First-principles data

LiF [Fm-3m] | r²SCAN | electronic permittivity: 1.99; vs experiment: electronic permittivity 1.93 (290 K)
lithium metagermanate [Cmc21], using the r²SCAN-relaxed structure | GGA-PBEsol (remark: on the structure from r²SCAN) | electronic permittivity: 3.05
lithium triniobate [P21/c] | GGA-PBEsol | electronic permittivity: 5.68
sodium ditungstate [Cmce] | DFT-LDA | electronic permittivity: 3.39
monazite-(Nd) (neodymium phosphate) | revPBE | electronic permittivity: 3.46
GdCOB [Cm], lattice parameters and atomic positions from r2SCAN+D3 | HSE (remark: on the structure from r²SCAN+D3) | electronic permittivity: 2.92
kyawthuite (BiSbO4) [C2/c] | HSE | electronic permittivity: 4.60
TbPO4 [I41/amd] | r2SCANh | electronic permittivity: 3.05
chrysoberyl (beryllium aluminate) | HSE | electronic permittivity: 2.97
alpha-GeSe [Pnma] | HSEsol | electronic permittivity: 14.2
orthorhombic holmium orthoferrite | GGA-PBE | electronic permittivity: 11.8
anglesite (lead sulfate) | GGA-PBEsol | electronic permittivity: 3.83